DFT results

## glassy InGaZnO4, O atom (of a hydroxyl; neighbours Ga at 1.84 Å (which has 5 O), Zn at 2.00 Å (5 O); H at 0.995 Å; 1.0 Å from the defect) at interstitial H (charge -1; as a hydroxyl; nearest metals Zn at 2.3 Å, Ga at 2.5 Å, Zn at 2.8 Å, Ga at 2.9 Å and Ga at 3.2 Å)
LAK ΔSCF on r²SCAN geometries results
remark: a learned potential made the glass; it may ionize in a larger cell; metals trap two of the electrons, and in HSE06 such forms are almost never as stable as charge +1; includes a lasting rearrangement of the glass; without the cell's charged background, about 0.2 eV higher per unit of positive charge
O 1s core-level shift (CLS) from the mean O binding energy in the pristine film: 1.33 eV